{"compound": "ScNb₂Mg", "space_group": "#123", "method": "LAK", "average v_F [10⁵ m/s]": 3.037}
{"compound": "NiPdAgIn", "space_group": "#47", "method": "DFT (PBEsol)", "remark": "doubtful", "average v_F [10⁵ m/s]": 4.816}
{"compound": "AgAu", "space_group": "P4/nmm", "method": "AM05", "remark": "doubtful", "average v_F [10⁵ m/s]": 11.78}
{"compound": "BaCa₂Mg", "space_group": "#225", "method": "hybrid DFT (HSE06)", "remark": "doubtful", "average v_F [10⁵ m/s]": 4.137}
{"compound": "NbRhAl2", "space_group": "P4/mmm", "method": "MS0", "remark": "doubtful", "average v_F [10⁵ m/s]": 5.135}
{"compound": "Sr₂NiCu", "space_group": "#160", "method": "hybrid DFT (HSE06)", "remark": "doubtful", "average v_F [10⁵ m/s]": 4.526}
{"compound": "W2RuAg", "space_group": "Cmmm", "method": "SOGGA11", "remark": "doubtful", "average v_F [10⁵ m/s]": 4.431}
{"compound": "CuLi", "space_group": "#221", "method": "BEEF-vdW", "remark": "doubtful", "average v_F [10⁵ m/s]": 9.218}
{"compound": "zirconium monosulfide", "space_group": "#129", "system": "+1% isotropic strain within the (001) plane", "method": "DFT (r2SCAN)", "remark": "doubtful", "average v_F [10⁵ m/s]": 4.883}
{"compound": "CoPd₃", "space_group": "#123", "system": "-1% isotropic strain within the (001) plane", "method": "DFT (r2SCAN)", "remark": "doubtful", "average v_F [10⁵ m/s]": 4.048}
{"compound": "Nb₂MoZn", "space_group": "#123", "method": "hybrid DFT (HSE06)", "remark": "doubtful", "average v_F [10⁵ m/s]": 5.027}
{"compound": "CaLaYAg", "space_group": "#99", "method": "hybrid DFT (HSE06)", "remark": "doubtful", "average v_F [10⁵ m/s]": 2.497}
{"compound": "IrCuAl₂", "space_group": "#187", "system": "lattice parameters set to NiCuAl₂ values", "method": "hybrid DFT (HSE06)", "remark": "doubtful", "average v_F [10⁵ m/s]": 6.878}
{"compound": "Ba₃La", "space_group": "#187", "system": "lattice parameters set to Ba₃Sr values", "method": "HISS", "remark": "doubtful", "average v_F [10⁵ m/s]": 1.340}
{"compound": "InGaAs₂", "space_group": "#25", "method": "PBEsol+D3(BJ)", "remark": "doubtful", "average v_F [10⁵ m/s]": 10.56}
{"compound": "IrPt₃", "space_group": "#221", "method": "DFT (r2SCAN)", "remark": "doubtful", "average v_F [10⁵ m/s]": 3.707}